Computed values

Task: estimate the PBE result for ZnBi$_2$SnO$_6$ (Cm).
Answer: mean bond length between the Zn site and its 3 nearest neighbours 2.000 Å